| Crystal | Symmetry | System | Method | Remark | Result |
|---|---|---|---|---|---|
| tetragonal CaIrAl4Si2 | P4/mmm, no. 123 | - | WC | - | density of states within about 0.4 eV of the Fermi energy 0.226 states/eV per atom |
| tetragonal MoRuAl | I4mm, no. 107 | substitutional Hg on the Al site (HgAl), 1-in-9 replacement | HSE06 | doubtful: this method may have relaxed the cell to another structure than the given one | density of states within about 0.4 eV of the Fermi energy 0.378 states/eV per atom |
| monoclinic Ru4NiAl3Ge2 | C2/m, no. 12 | - | r²SCAN+rVV10 | - | density of states within about 0.4 eV of the Fermi energy 0.200 states/eV per atom |
| rhombohedral Ba2SrCr2O8 | R3m, no. 160 | substitutional F on the O site (FO) (site 1 of 4), 1-in-16 replacement | SOGGA | - | density of states within about 0.4 eV of the Fermi energy 0.352 states/eV per atom; spin polarisation in the vicinity of the Fermi level 98.44 %; cell spin magnetic moment 5 μB; maximum spin magnetic moment on a single atom 1.670 μB |
| tetragonal YNb2Al4 | I4/mmm, no. 139 | neutral Y on the Al site (YAl), 28-atom supercell | optB88-vdW | doubtful: the average over energy may be far from the value at the Fermi level itself, and can even change the other way | density of states within about 0.4 eV of the Fermi energy 0.601 states/eV per atom |
| tetragonal ScZrP2 | P4/mmm, no. 123 | substitutional B on the P site (BP) (next to 2 Sc and 4 Zr), 1-in-16 replacement | r²SCAN | - | density of states within about 0.4 eV of the Fermi energy 0.287 states/eV per atom |
| CsCl-type PdIn | - | substitutional Lu on the In site (LuIn), 1-in-16 replacement | r²SCAN | - | density of states within about 0.4 eV of the Fermi energy 0.327 states/eV per atom |
| tetragonal NiAl2O4 | I41/amd, no. 141 | substitutional Ta on the Al site (TaAl), 1-in-8 replacement | HSE06 | - | density of states within about 0.4 eV of the Fermi energy 0.017 states/eV per atom; cell spin magnetic moment 6 μB; maximum spin magnetic moment on a single atom 1.632 μB |